K6HgSe4 (P63mc): calculated and measured properties

Density: calculated: r2SCAN+rVV10 3.45 g/cm³ | measured: 3.404 g/cm³ (hexagonal, X-ray density)